Q: What does DFT (r2SCAN) give for Sn-119 Mossbauer data on orthorhombic Pd$_{2}$SnSb (No. 51)?
A: The Sn isomer shift δ (vs. CaSnO$_{3}$ or SnO$_{2}$) is 2.02 mm/s, the quadrupole splitting ΔE$_{Q}$ of Sn is -0.39 mm/s, the electric field gradient (EFG) V$_{zz}$ at tin nuclei is 4.73 ×10²¹ V/m² and the asymmetry parameter of the electric field gradient at Sn is 0.06.

Task: estimate the r2SCAN+rVV10 result for the 119Sn Mössbauer spectrum of TlInSnBr6 (P312).
Answer: Sn isomer shift δ (vs. CaSnO$_{3}$ or SnO$_{2}$) 4.27 mm/s, quadrupole splitting ΔE$_{Q}$ of Sn -0.13 mm/s, electric field gradient (EFG) V$_{zz}$ at tin nuclei 1.60 ×10²¹ V/m² and asymmetry parameter of the electric field gradient at Sn 0.00

Q: What does DFT (r2SCAN) give for Sn-119 Mossbauer data on orthorhombic Mg$_{6}$Au$_{5}$Sn (No. 71)?
A: The Sn isomer shift δ (vs. CaSnO$_{3}$ or SnO$_{2}$) is 2.24 mm/s.

Task: estimate the r2SCAN+rVV10 result for the 119Sn Mössbauer spectrum of BaPbSnBr6 (P42nm).
Answer: Sn isomer shift δ (vs. CaSnO$_{3}$ or SnO$_{2}$) 4.22 mm/s, quadrupole splitting ΔE$_{Q}$ of Sn 0.15 mm/s, electric field gradient (EFG) V$_{zz}$ at tin nuclei -1.77 ×10²¹ V/m² and asymmetry parameter of the electric field gradient at Sn 0.28